Calculated properties

Formula & Space group & Theory & Remark & Formation energy [eV atom⁻¹] \\
\hline
Al2 Co1 Cu1 & Fm$\bar{3}$m & PBEsol & - & -0.38 \\
Al1 Ga5 P6 & R3 & PET-OMat-S (machine-learned potential) & - & -0.45 \\
O6 Pb2 Ta1 Ti1 & P4/mmm & MACE-MPA-0 (machine-learned potential) & - & -2.36 \\
Zn3PAs & Pmm2 & PBEsol & - & -0.08 \\
Al1 As6 Ga5 & P3m1 & r2SCAN+rVV10 & doubtful: it includes the strain energy of another functional's geometry & -0.45 \\
Ge2 Sn1 & Pnnm & PBEsol & doubtful: it includes the strain energy of another functional's geometry & 0.26 \\
F9 K3 Li2 V1 & Amm2 & PBE+U & - & -2.98 \\
Ta3VTe8 & P3m1 & revTPSS & doubtful: it includes the strain energy of another functional's geometry & -0.34 \\
ordered Sn$_{0.5}$Si$_{0.5}$O$_2$ & I$\bar{4}$ & PBE & - & -2.03 \\
LaOs3Sn2 & P6/mmm & PET-OMat-S (machine-learned potential) & - & 0.14 \\
Ca1 Yb1 & Pmmn & PET-OMat-S (machine-learned potential) & doubtful: it relaxed to a cell whose proportions differ from the given one's by over 8% & 0.07 \\
Cl1 Cu2 N1 & C2 & PET-MAD-S 1.6 (machine-learned potential) & - & 0.24 \\
Sc3B2N5 & I4/mmm & PET-OMAD-S (machine-learned potential) & - & -0.61 \\
RuPtCu2Al8 & C222 & r2SCAN & - & -0.39 \\
In2Ga3P2As3 & Cm & PBEsol & - & -0.27 \\
Nb1 Te4 W1 & P$\bar{6}$m2 & SevenNet-l3i5 (machine-learned potential) & doubtful: it includes the strain energy of another functional's geometry & -0.26 \\
GaSBr & Pmmn & r2SCAN & doubtful: it includes the strain energy of another functional's geometry & -0.81 \\
Cs2PbGeI6 & P4/mmm & PET-OMat-S (machine-learned potential) & - & -1.03 \\
GeSi7C8 & P3m1 & PBE & doubtful: it includes the strain energy of another functional's geometry & -0.14 \\
Al1 O8 Sr4 Ta1 & C2/m & PBEsol & doubtful: it includes the strain energy of another functional's geometry & -3.08 \\
lithium cadmium vanadate & P4$_3$22 & PBE+U & - & -2.11 \\
Ge3 Hf3 N8 & R3 & PET-OMAD-S (machine-learned potential) & - & -0.78 \\
In1 N8 Sc6 Y1 & Pm & AM05 & doubtful: it includes the strain energy of another functional's geometry & -1.85 \\
Ba2 Bi2 Zn1 & Ibam & PET-MAD-S 1.6 (machine-learned potential) & - & -0.95 \\